Computed values

Within r2SCAN+rVV10, a freestanding (100)-oriented tetragonal ZrO$_{2}$ (P42/nmc) thin film with a thickness of 8 cation layers (indexing cell: 3.6 × 3.6 × 5.2 Å, surface substitution: O → 2 F, count on each face: 3 per 37 Å² cell) (remark: not checked against measurements; it may have no barrier to the lower form; only metastable) is found to have an ECN of cation layer 7 from the higher-vacuum-level face of 6.9 and an ECN of cation layer 8 from the higher-vacuum-level face of 5.8.
Within r2SCAN+rVV10, an unsupported 8-cation-layer (101) slab cleaved from ferroelectric o-HfO$_{2}$ (Pca21) (polar c axis, 3 O adsorbed as peroxide per 36 Å² cell on each surface) (remark: not checked against measurements; it may have no barrier to the lower form; only metastable) is found to have an eff. coordination no., cation layer 7 from the positive-polarization side of 6.6 and an eff. coordination no., cation layer 8 from the positive-polarization side of 6.9.
Within r2SCAN+rVV10, a free-standing (101) film of 8 cation layers cut from polar orthorhombic (Pca21) Hf0.5Zr0.5O2 (polar axis c, Hf and Zr in alternate planes, 1×2 cell, with 3 × (F⁻ added on the positive face and O replaced by F on the negative face) per 74 Å² cell) (remark: not checked against measurements) is found to have an eff. coordination no., cation layer 7 from the positive-polarization side of 6.6 and an eff. coordination no., cation layer 8 from the positive-polarization side of 5.0.